Computed values

hafnium zirconium germanide HfZrGe2 in Pmc21 by r2SCAN → unscreened plasma energy of free electrons 2.49 eV, least unscreened plasma energy over polarisations 2.42 eV, lowest plasmon 18.03 eV, sunlight absorbed by an opaque piece 45 %, daylight through a 10 nm film 26 %, width of hyperbolic range 0.00 eV
AlSrB3O6F2 in P21/c by r2SCAN → distance to the next valence band 0.00 eV